Computed values

Formula & Symmetry & Case & Theory & Remark & Result \\
\hline
Mo$_4$Ta$_3$ & R$\bar{3}$m & - & SCAN+rVV10 & - & electronic DOS in a window of about ±0.2 eV centered on the Fermi energy 0.460 states/eV per atom \\
AgCsF$_6$Pb & P312 & neutral interstitial lithium atom, 27-atom supercell & GGA-PBEsol & doubtful: two programs disagree under PBEsol & total magnetization of the cell 0.998 μB \\
Sc4ZnC2Bi & P-6m2 & Lu substituting for Sc (site 2 of 2), 1 in 16 & MVS & - & electronic DOS in a window of about ±0.4 eV centered on the Fermi energy 0.473 states/eV per atom \\
Y4Zn3Ga & R-3m & - & PET-OMat-S (machine-learned potential) & - & bulk modulus K 58 GPa \\
Al$_3$GaInSb$_5$ & Imm2 & - & HSEsol & - & computed band gap 1.23 eV \\
CrMo$_4$Ta$_3$(110) surface & P4/mmm & 11.1 Å thick film & HSE & - & E$_{vac}$ − E$_F$ 4.66 eV \\
AsHRb$_2$Zn & P2$_1$/m & - & HSE & - & E$_f$ -0.39 eV per atom \\
Bi2S3 & P-1 & neutral Bi vacancy (site 3 of 3), 30-atom cell & HSE & doubtful & total magnetization of the cell 0.000 μB; largest local magnetic moment (spin contribution) 0.000 μB \\
CrPt$_4$V$_3$ & I4/mmm & - & r²SCAN & doubtful & electronic DOS in a window of about ±0.4 eV centered on the Fermi energy 0.824 states/eV per atom; spin polarisation of the electronic states near the Fermi level -6.04 %; shear modulus (VRH average) 124.6 GPa; Young's modulus (Voigt–Reuss–Hill average) 312.2 GPa; highest Γ-point phonon frequency of the simulation cell 260.1 1/cm; largest local magnetic moment (spin contribution) 2.893 μB \\
Se$_8$SnV$_2$Zr & C2 & free-standing 2D crystal, 2L & r²SCAN+D3(BJ) & doubtful: the cells may differ in a second way, such as a distortion that only some of them made, so their differences needn't come from the stated change & computed band gap 0.19 eV \\
Pb$_6$STe$_5$(10$\bar{1}$0) surface & P$\bar{3}$m1 & 11.7 Å thick film & DFT-LDA & - & IP 4.64 eV \\
C$_4$Ge$_7$Si$_5$ & P1 & boron replacing carbon (site 1 of 4), on 1 of 8 sublattice sites & DFT-LDA & - & electronic DOS in a window of about ±0.4 eV centered on the Fermi energy 0.115 states/eV per atom \\
Au$_4$Cu$_5$Ti & C2/m & - & EAM (force field) & - & shear modulus (VRH average) 28.32 GPa; Young's modulus (Voigt–Reuss–Hill average) 78.30 GPa; highest Γ-point phonon frequency of the simulation cell 251.0 1/cm; mixing energy relative to TiAu$_9$ and TiCu$_9$ in the C2/m structure -112.6 meV per atom; Hill-averaged Poisson ratio 0.383; longitudinal wave velocity of the polycrystalline aggregate 3.355 km s⁻¹ \\
AlCo$_2$Si$_2$ & P$\bar{3}$m1 & zirconium replacing aluminum, on 1 of 9 sublattice sites & HSE & doubtful: it includes the strain energy of another functional's geometry & ΔE$_{sub}$ 0.98 eV \\
CaPd$_3$Sb$_4$Sr$_2$ & P$\bar{4}$m2 & neutral missing antimony atom (site 1 of 3), vs. pure elements, 30 atoms/cell & DFT-LDA & doubtful: it includes the strain energy of another functional's geometry & defect formation enthalpy ΔH$_f$ 1.68 eV \\
BiO$_{12}$Sc$_6$ & R$\bar{3}$ & neutral missing oxygen atom (4-fold site), 38-atom supercell & BLYP & - & electronic DOS in a window of about ±0.4 eV centered on the Fermi energy 0.000 states/eV per atom \\
AuMgPdPt & Pmmm & - & r²SCAN+SOC & - & electronic DOS in a window of about ±0.4 eV centered on the Fermi energy 0.554 states/eV per atom \\
HfRuSb & F-43m & (110) surface, 4.4 Å film & r²SCAN & - & electronic DOS in a window of about ±0.2 eV centered on the Fermi energy 1.040 states/eV per atom \\
Au6In2Sn & C2/m & (100) surface, 6.5 Å film & HISS & - & computed band gap 0.00 eV \\
Ti4VGe3 & I4/mcm & - & r²SCAN & - & electronic DOS in a window of about ±0.4 eV centered on the Fermi energy 0.779 states/eV per atom \\
F$_4$O$_2$Rb$_2$Te(110) surface & C2/m & 10.4 Å thick film & GW (G0W0@r²SCAN) & doubtful & computed E$_g$^dir 7.453 eV \\
CuHg2AlS4 & I-4 & Au substituting for Hg (site 2 of 2), 1 in 10 & PBEsol+D3(BJ) & - & computed highest occupied to lowest unoccupied eigenvalue gap 0.000 eV \\
SSe$_3$Sn$_2$ & P2/m & - & rev-vdW-DF2 & - & mean atomic volume 25.5 Å^3/atom \\
Sc6Sb2As3Te & C2/m & neutral Sb vacancy, 36-atom cell & HSE12s & - & electronic DOS in a window of about ±0.4 eV centered on the Fermi energy 0.288 states/eV per atom \\
In5Ga2AsSb6 & Cm & neutral Ga vacancy (next to 1 As and 3 Sb), 42-atom cell, from the pure elements & MACE-MPA-0 (machine-learned potential) & - & defect formation enthalpy ΔH$_f$ 1.73 eV \\
SbSc$_2$Se(100) surface & Pnma & 6.8 Å thick film & r²SCAN & - & E$_{vac}$ − E$_F$ 4.18 eV \\
AgCuF$_3$ & Pnma & - & WC & - & magnetic moment 0.02 Bohr magnetons per atom \\
InMg$_2$SnSr & I4mm & sodium replacing strontium, on 1 of 9 sublattice sites & r²SCAN & - & lattice parameter a 4.700 Å; unit-cell parameter c 12.63 Å; ⟨d$_{NN}$⟩ (dopant site, 16-fold coordination) 3.766 Å; relative change in mean atomic volume -0.237 % \\
Ag$_2$La$_4$MgZn & C2/m & - & r²SCAN+D4 & - & computed band gap 0.00 eV \\
AlCuSe$_2$ & R3m & zinc replacing aluminum, on 1 of 7 sublattice sites & MS1 & - & electronic DOS in a window of about ±0.4 eV centered on the Fermi energy 0.155 states/eV per atom \\
As$_2$BiLa$_4$ & P2$_1$/m & neutral interstitial neon atom, 28-atom supercell & BEEF-vdW & - & electronic DOS in a window of about ±0.4 eV centered on the Fermi energy 0.823 states/eV per atom \\
CaGaInLa(110) surface & F$\bar{4}$3m & 5.3 Å thick film & r²SCAN & - & surface energy per unit area 0.78 J m⁻² \\